With r2SCAN, we obtain for PdNi3 (space group Cmmm) (-3.6% biaxial strain in the (100) plane) a D(E) averaged from about 0.2 eV below to about 0.2 eV above E_F of 0.971 states/eV per atom, a spin polarisation near the Fermi level of -71.53 % and a maximum spin magnetic moment on a single atom of 0.884 Bohr magnetons.

Calculations on AlCu (space group P4/mmm) (-0.75% [110] uniaxial strain) with r2SCAN (remark: doubtful: it relaxed to a cell whose proportions differ from the given one's by over 8%) yield a D(E) averaged from about 0.2 eV below to about 0.2 eV above E_F of 0.274 states/eV per atom, a Fermi velocity averaged over the Fermi surface of 9.442 10⁵ m/s, a strain energy per atom of 0.417 meV/atom and an applied uniaxial stress (σ > 0 for tension) of -1.035 GPa.